Calculated properties

antipolar orthorhombic (Pbca) HfO2 doped with 6.25 cat.% Nd, charge-compensated by oxygen vacancies on 1.56% of the O sites (Hf30Nd2O63 SQS supercell, one configuration, matched to the polar phase's (111) plane at -2% biaxial strain, own lowest-energy orientation) was studied in r²SCAN+rVV10, where its ECN of Nd equals 6.4, its average bond length l_av of Nd equals 2.319 Å, its ECN of Hf equals 6.7, its average bond length l_av of Hf equals 2.118 Å, its ECN of O equals 3.4 and its average bond length l_av of O equals 2.122 Å.